Simulation summary

| Compound | Case | Theory | Remark | Result |
|---|---|---|---|---|
| N vacancy close to the Si3N4/GaN interface for the two polar orientations of GaN | depth 1.4 Å in a-Si3N4 from interface 2 with the N face (000-1) of GaN | DFT (r2SCAN) | one site in one model; one charge is only metastable; the same calculation in HSE06 missed its lab check | transition level above valence band of GaN (+1/0) 2.63 eV |
| an N vacancy with added 2 H near the interface of SiO2 on the polar faces of GaN | 1.3 Å into the GaN from interface 1, the Ga face, (0001), of GaN against SiO2 | HISS | one site in one model; a metastable level in HSE06; the passivant doesn't stay bonded at the defect; the defect moves or rebonds away from this site; includes a wider rearrangement of the stack; its depth differs with its charge; the same calculation in HSE06 missed its lab check | transition level above valence band of GaN (+5/+4) 1.76 eV; transition level above valence band of GaN (+4/+3) 1.64 eV; transition level above valence band of GaN (+3/+2) 2.12 eV; transition level above valence band of GaN (+2/+1) 1.31 eV |
| Ga vacancy with added H near the interface of Al2O3 on GaN(0001) | depth 3.4 Å in the GaN, Ga-polar (0001) face against Al2O3, interface 1 | TASK | one site in one model; one charge is only metastable; the defect moves or rebonds away from this site; includes a wider rearrangement of the stack; an unsure charge correction; the same calculation in HSE06 missed its lab check | transition level above valence band of GaN (+5/+4) -0.80 eV |
| Si on Ga's site with added H near the interface of Al2SiO5 on GaN(0001) | depth 3.5 Å in the GaN, Ga-polar (0001) face against Al2SiO5, interface 1 | TASK | one site in one model; a metastable level in HSE06; the passivant doesn't stay bonded at the defect; the same calculation in HSE06 missed its lab check | transition level above valence band of GaN (+1/0) 0.75 eV |